Calculated properties

the reaction CHCHC* → CHC* + CH* on Si-terminated HfSi(210) (axes b < c < a) | rev-vdW-DF2 (remark: this method missed its lab check) | barrier height from the adsorbed reactant to the transition state 1.68 eV
clean β-Si3N4(0001) surface, surface Si atom (bonded to 3 N, and to O of the adsorbate; 0.3 Å below the adsorbate-free surface's top heavy atom) beside the adsorbed product of the step AlMe2(OiPr) → AlMe(OiPr)* + Me*, surface coverage 0.67 nm⁻² | r2SCAN ΔSCF on r2SCAN+rVV10 geometries (remark: its lab check passed, but had no case like this; the surface is metastable, as it has a lower form; the product may have lower forms) | Si 2p3/2 core ionization energy (relative to the vacuum level of the surface with no adsorbate, calibrated using one experimental peak) 106.93 eV | Si 2p3/2 relative binding energy (substrate line set to zero) 0.12 eV | initial-state term of ΔE_B(Si 2p3/2) relative to the substrate line 0.02 eV | Si 2p3/2 core-level shift from the substrate line (final-state part only) 0.10 eV
vapor-phase conversion of Ni(CO)3 into NiHF(CO)3 via HF oxidative addition | r2SCAN-D4//ωB97X-D3(BJ) (remark: the same calculation in ωB97M-V missed its lab check on activation energies) | H(TS) − H(separated reactants) at 298 K on the singlet (S = 0) surface 133.5 kJ mol⁻¹
zinc-blende ZnSe, gold atom occupying a zinc lattice site, ground-state configuration in each charge state | DD-r2SCAN (remark: not checked against measurements) | donor level (0/+1) above E_v 0.26 eV | pressure dependence of the (+1/0) level above E_V, d(E_T − E_V)/dP -13 meV/GPa | pressure dependence of the (+1/0) level depth below E_C, d(E_C − E_T)/dP 83 meV/GPa
the reaction MoO2Br2* → MoOBr2* + O* on Si-terminated Mo3Si(110) precovered with 8.9 Si per nm², 1.35 nm² cell | harmonic transition-state theory on rev-vdW-DF2 (remark: this method missed its lab check on clean surfaces' barriers; may be too fast, as any rise to the separated fragments isn't counted) | log10 of the forward rate constant in s⁻¹ at 200 °C 9.3 | log10 of the forward rate constant in s⁻¹ at 300 °C 10.0 | log10 of the forward rate constant in s⁻¹ at 400 °C 10.4 | log10 of the reactive uptake coefficient per gas-surface collision at T = 300 °C 0.0
zinc-blende indium arsenide in F-43m, molybdenum atom occupying an indium lattice site, +1 charge state with 2 unpaired e⁻ | r2SCAN | Mo–As distance to the 4 nearest As neighbors 2.48 Å
InGaZnO4 in P2/m, W on In's site next to a vacancy of Zn, Ga and Zn ordered in rows, charge 0, spin 1/2, on the In site with 6 O at a mean 2.19 Å, about C1 symmetry, nucleus: In with 6 O at 2.15 to 2.22 Å, 3.32 Å from the atom with the most spin | DD-PBE0 on HSE06 geometries (remark: sensitive to the k-mesh) | indium-115 quadrupole coupling constant eQV_zz/h 165 MHz | Voronoi spin population of the atom 0.007 electrons
amorphous InGaZnO_x (In/Ga/Zn molar ratio 3/2/1), 11 O atoms (those within 4 Å of the defect) at an O vacancy (charge 0; the missing O was bonded to 1 In, 1 Ga and 1 Zn; nearest metals Zn at 1.5 Å, Ga at 1.7 Å, In at 2.5 Å, In at 3.1 Å and Ga at 3.4 Å) | r2SCAN (remark: not checked against measurements; a learned potential made the glass) | mean O 1s binding energy shift in the initial-state approximation, relative to the same atoms without the defect -0.02 eV
rock-salt magnesium oxide, titanium atom occupying a magnesium lattice site, total magnetic moment 1 μB for q = +1 and 2 μB for q = 0 | HISS (remark: this method missed its lab check) | donor level (0/+1) above E_v 5.45 eV | donor level (0/+1) below E_c 2.36 eV
a free-standing (11-20) film of 10 cation layers cut from wurtzite (P63mc) AlN, with 4 H2O taken up on each face per 27 Å² cell | r2SCAN+rVV10 (remark: not checked against measurements) | diagonal component of the surface stress tensor along the 4.97 Å cell edge (tension positive) -1.09 N/m | in-plane surface stress normal to the 4.97 Å lattice vector (positive = tensile) 1.30 N/m | shear surface stress abs(f_12) (axis 1 along the 4.97 Å lattice vector) 0.00 N/m
reaction Al(C2H5)2(Cp)* → Al(C2H5)(Cp)* + C2H5* on Al/Rh-terminated RhAl(110) | r2SCAN+rVV10//rev-vdW-DF2 (remark: the same calculation in rev-vdW-DF2 missed its lab check; an adsorbate's ring lies on the surface, and has nearly left its metal) | barrier height from the adsorbed reactant to the transition state 0.23 eV
interstitially incorporated Ti in amorphous HfAl2O5, charge state 0, averaged over the lowest-energy site in each cell | DD-PBE0 on r2SCAN geometries (remark: not checked against measurements; a learned potential made the glass; an electronic state is unsure; the glass settled further in some cells) | solution energy (atomic Ti reference) -2.85 eV